DFT results

At the vdW-DF-cx level, PtAgCu3 [Cm] shows a mean density of states in a window of roughly ±0.4 eV centred on EF of 0.346 states/eV per atom.